Simulation summary

According to TASK, a Si dangling bond plus S, back-bonded to two Si and one O, near the interface of a HfO2/SiO2 stack on Si(001) (0.5 Å into the Si from interface 4, the lower (001) face of Si against SiO2) (remark: one site in one model; one charge is only metastable; a lower structure may be missing; the passivant also bonds to other atoms; its rebonding leaves an atom further out short of a bond; its depth differs with its charge; the same calculation in HSE06 missed its lab check) has a transition level above valence band of Si (0/-1) of -0.35 eV.